{"compound": "Ga2SeS", "space_group": "Pmn21", "method": "DFT-PBEsol", "remark": "doubtful: two programs disagree under PBEsol", "atomic volume [Å³ per atom]": 23.7}
{"compound": "MgCd4Te5", "space_group": "I-4", "method": "r²SCAN+D4", "atomic volume [Å³ per atom]": 34.5}